DFT results

HSE06 hybrid DFT gives SrCaBi2O6 in R3, #146 (biaxially strained by -1.5% in the (10-10) plane) a mean atomic volume of 15.0 Å^3/atom.

r2SCAN meta-GGA gives Na3In2GaO6 in P-31m, #162 (ε_[0001] = -2%, uniaxial) a mean atomic volume of 11.7 Å^3/atom.